Simulation summary

formula & symmetry & functional & result & expt. \\
\hline
Y2BiP & R-3m & r²SCAN+rVV10 & incompressibility 75 GPa & - \\
PbTiF$_5$ & C2/c, #15 & DFT-HSE06 & computed minimum direct band gap 3.55 eV; computed band-gap energy (incl. SOC) 3.37 eV & - \\
BiPaS4 & P2/m & r²SCAN+rVV10 & shortest Pa–S distance 2.61 Å; shortest Bi–S distance 2.81 Å & - \\
RbTe6 & C2/c & r²SCAN+rVV10 & average volume per atom 35.8 Å³/atom & - \\
Ta3W & Cmmm & DFT-r2SCAN & elastic constant C$_{44}$ 67.8 GPa; elastic constant C$_{55}$ 70.1 GPa; elastic constant C$_{66}$ 62.9 GPa & - \\
NbV$_2$Sn & P4/mmm, #123 & DFT-r2SCAN & volume-specific absorption cross-section σ$_{abs}$/V of a small sphere in H₂O (400–700 nm) 11 μm²/μm³; volume-specific absorption cross-section σ$_{abs}$/V of a small sphere in H₂O (700–1350 nm) 3.6 μm²/μm³ & - \\
orthorhombic LaBO$_3$ & - & DFT-r2SCAN & electron band mass 13.00 m_e & - \\
Ba$_3$Fe$_2$HfO$_9$ & P$\bar{3}$m1, #164 & r²SCAN+U & 5p-projected electron count per Ba site in the occupied bands 5.9; E$_F$-referenced center of mass of the occupied Ba 5p partial DOS -10.13 eV; 3d-projected electron count per Fe site in the occupied bands 5.6; E$_F$-referenced center of mass of the occupied Fe 3d partial DOS -5.74 eV; 5d-projected electron count per Hf site in the occupied bands 1.9; E$_F$-referenced center of mass of the occupied Hf 5d partial DOS -3.05 eV & - \\
C$_6$H$_8$N$_{10}$S$_2$Zn & P$\bar{1}$, #2 & r²SCAN+rVV10 & band gap pressure coefficient -118 meV/GPa; computed bandgap volume deformation potential α$_V$ 1.63 eV; computed volume deformation potential of the minimum direct band gap 1.63 eV; hydrostatic bulk modulus 13.9 GPa & - \\
Zr3Co2Ru & P4/mmm & DFT-r2SCAN & L* 75; a* coordinate in CIELAB color space 1; CIELAB b* -2; CIELAB chroma C* 2 & - \\
antifluorite K2ReCl6 & Fm-3m & r²SCAN+rVV10 & maximum spin moment within an atomic sphere 1.81 μB & ordered moment 2.6 μB (for Re, 4.2 K) \\
C2H3MnN9O & P21/c & r²SCAN+rVV10 & electron DOS mass m$_{de}$ 6.6 m_e; effective density of states for electrons at room temperature 4.3e+20 cm^-3; energy distance to the next-lowest conduction band with the same spin orientation 0.01 eV; hole DOS mass m$_{dh}$ 21 m_e; hole effective density of states (Nv) at room temperature 2.4e+21 cm^-3; ΔE to next VB (same spin) 0.06 eV & - \\